{"formula": "PtNi₂Al₃", "sg": "No. 123", "xc": "MS2", "volume [Å3/atom]": 12.5}
{"formula": "ScPt₂Ga", "sg": "No. 119", "xc": "HISS", "volume [Å3/atom]": 15.8}
{"formula": "Rb₂OsO₂F₄", "sg": "No. 12", "xc": "PBEsol", "volume [Å3/atom]": 16.4}
{"formula": "Y4CuAg3Sn2", "sg": "Cm", "xc": "PBEsol", "remark": "doubtful: the cell and its end members may not have kept one structure", "formation energy referenced to the Cmmm phases of Y₂Cu₂Sn and Y₂Ag₂Sn [meV/atom]": 11.02}
{"formula": "Ba₂Rh₂Al", "sg": "No. 166", "xc": "r2SCAN+SOC", "E_form [eV/atom]": -0.51}
{"formula": "TaNb₃Ni₂", "sg": "No. 38", "case": "biaxially strained by -2.4% in the (100) plane", "xc": "r2SCAN+SOC", "volume [Å3/atom]": 15.3}
{"formula": "CaNiZnAl₂", "sg": "No. 107", "xc": "HISS", "lowest zone-center optical phonon frequency (negative if imaginary) [cm^-1]": 122.2}
{"formula": "ScNi₂Zn", "sg": "No. 71", "xc": "HISS", "theoretical energy gap [eV]": 0.00}
{"formula": "Rh₂CdHg₃", "sg": "No. 65", "xc": "PET-OMat-S (machine-learned potential)", "volume [Å3/atom]": 18.7}
{"formula": "Sc3Hf2AlRh6", "sg": "Immm", "case": "-2.4% biaxial strain in the (010) plane", "xc": "HSE06", "density of states within about 0.4 eV of the Fermi energy [states/eV per atom]": 0.355, "strain energy [meV/atom]": -0.920, "mean in-plane stress (negative in compression) [GPa]": 0.525}
{"formula": "Y₂CuZnSb₂O₂", "sg": "No. 115", "xc": "PBEsol", "density of states within about 0.2 eV of the Fermi energy [states/eV per atom]": 0.152}
{"formula": "KLaS₂ (potassium lanthanum sulfide)", "sg": "No. 194", "xc": "RPA@r2SCAN", "E_form [eV/atom]": -2.19}
{"formula": "CrNiF6", "sg": "R-3", "xc": "r²SCAN", "E_form [eV/atom]": -2.58}
{"formula": "AgGa₃", "sg": "No. 123", "xc": "r²SCAN", "density of states within about 0.2 eV of the Fermi energy [states/eV per atom]": 0.362, "mean magnitude of the group velocity on the Fermi surface [10⁵ m/s]": 13.35}
{"formula": "Sn₂PtS₃Se₃", "sg": "No. 8", "xc": "rVV10", "volume [Å3/atom]": 23.7}
{"formula": "Y₂O₂Se (yttrium oxyselenide)", "sg": "No. 164", "case": "ε_[11-20] = -3%, uniaxial", "xc": "r²SCAN", "a-axis lattice constant [Å]": 3.833, "lattice parameter c [Å]": 6.856, "density ρ [g/cc]": 5.613, "nearest-neighbor distance averaged over all atoms [Å]": 2.394, "shortest center-to-vertex distance in the Y coordination polyhedron [Å]": 2.256, "longest Y–neighbour distance in the first coordination sphere [Å]": 2.293}